Simulation summary

wurtzite gallium mononitride, Fe_Ga-N_i pair, charge +1, spin 5/2, about C1 symmetry, nucleus: Ga with 4 N at 1.94 to 1.95 Å, 3.16 Å from the atom with the most spin; PBEsol on HSE06 geometries (remark: a state with opposed spins is lower; not HSE06's ground state; the isotropic part lacks core polarization); ⁶⁹Ga isotropic hyperfine coupling: 7.98 MHz; dipolar hyperfine coupling T(⁶⁹Ga) (A∥ = A_iso + 2T): 1.04 MHz
monoclinic gallium sesquioxide, In_Ga-Mg_Ga pair, charge +1, spin 1, on the Ga site with 6 O at a mean 2.00 Å and the Ga site with 6 O at a mean 2.00 Å, about C1 symmetry, nucleus: Ga with 4 O at 1.81 to 1.92 Å, 1.92 Å from the atom with the most spin; HSE06 (remark: the isotropic part lacks core polarization); ⁶⁹Ga isotropic hyperfine coupling: -39.0 MHz; dipolar hyperfine coupling T(⁶⁹Ga) (A∥ = A_iso + 2T): 1.05 MHz